DFT results

Rh in Fm-3m, free-standing 3.08 nm thick (111) film, 14 atomic layers | RPBE on rescaled r²SCAN geometries (remark: functionals differ widely on its moments) | g(EF), electronic density of states per atom at the Fermi level: 1.49 states/(eV atom)
clean (110) surface of RuO2, etch step HF(g) → F (on 1 Ru) + H (on 1 O) (HF splitting its H-F bond, starting over Ru and O), 1.18 nm² cell | r²SCAN+rVV10 (remark: not checked against measurements; r2SCAN+rVV10's magnetism here may be an artefact) | reaction energy with the separated reactants as the zero of energy: -1.83 eV